DFT results

ordered Si0.125Ge0.875 (space group Cm, monoclinic) / r2SCAN meta-GGA / ΔE_mix vs. P63/mmc Si and P63/mmc Ge: 5.693 meV atom⁻¹
Pb4SnS3Te2 (space group I4mm, tetragonal), (010) facet, 12.5 Å film / r2SCAN+rVV10 (remark: doubtful: it includes the strain energy of another functional's geometry) / E_surf: 0.2 J/m^2